Computed values

| formula | symmetry | system | theory | calculated bandgap energy [eV] |
|---|---|---|---|---|
| BaGaGeH | P3m1 | (11-20)-plane biaxial strain: +4.5% | r2SCAN | 0.00 |
| elpasolite (K2NaAlF6) | - | (111)-plane biaxial strain: -0.75% | HSE06@PBE | 9.46 |